crystal, symmetry, case, theory, remark, result
ordered PtSe1.2Te0.8, "P3m1, #156", at 0.5 GPa, r²SCAN, -, electronic density of states near the Fermi level (within about 0.4 eV) 0.306 states/eV per atom
MoW2Mn6Pt3, "C2/m, #12", -, r²SCAN, doubtful, electronic density of states near the Fermi level (within about 0.4 eV) 0.642 states/eV per atom; degree of spin polarisation around EF -41.77 %; maximum local spin moment 2.758 Bohr magnetons
HfMoS4, "C2/c, #15", -, LDA, -, electronic density of states near the Fermi level (within about 0.4 eV) 0.480 states/eV per atom
NbCo2Al3, "P4/mmm, #123", -, OFR2, -, electronic density of states near the Fermi level (within about 0.4 eV) 0.520 states/eV per atom
PtInSn, F-43m, -, HSE06, doubtful, electronic density of states near the Fermi level (within about 0.4 eV) 0.262 states/eV per atom
Ga7P2N3Sb2, "R3m, #160", -, r²SCAN, -, electronic density of states near the Fermi level (within about 0.4 eV) 0.171 states/eV per atom
Ta2Au, "Fmmm, #69", -, MN15-L, -, electronic density of states near the Fermi level (within about 0.4 eV) 0.629 states/eV per atom
Ag2Cu3Al2, "C2/m, #12", -, r²SCAN+rVV10, -, electronic density of states near the Fermi level (within about 0.4 eV) 0.243 states/eV per atom
TaNbWMn, "Imm2, #44", -, LDA, -, electronic density of states near the Fermi level (within about 0.4 eV) 0.646 states/eV per atom
Y6Pd2Li3Ag, "I4mm, #107", -, r²SCAN, -, electronic density of states near the Fermi level (within about 0.4 eV) 0.795 states/eV per atom; maximum zone-centre phonon frequency ω_max of the modelled cell 343.1 cm^-1; mixing enthalpy with respect to P4/mmm Y3PdAg2 and P4/mmm Y3PdLi2 -11.78 meV atom⁻¹
TiFe2Co2Au, Imm2, -, r²SCAN+rVV10, doubtful, electronic density of states near the Fermi level (within about 0.4 eV) 0.640 states/eV per atom; degree of spin polarisation around EF -41.97 %; maximum local spin moment 2.772 Bohr magnetons; mixing enthalpy with respect to F-43m TiCo4Au and F-43m TiFe4Au -49.93 meV atom⁻¹
Hf4In, "Immm, #71", -, TPSS, -, electronic density of states near the Fermi level (within about 0.4 eV) 1.024 states/eV per atom